Calculated properties

Q: What does r²SCAN+rVV10 give for the HCl/anatase TiO2(101) adsorption system with a bare substrate (coverage 0.86 per nm², intact)?
A: The shortest bond from adsorbate Cl to surface Ti is 2.85 Å, the shortest hydrogen bond (Cl-H···O, from the adsorbate's H to the acceptor) is 1.81 Å and the largest change in Cl-H bond length on adsorption is 0.046 Å.